Calculated properties

At the DFT (r2SCAN) level, Mg2RhHg2 (space group I4/mmm) shows a cell volume per atom of 18.8 Å^3/atom.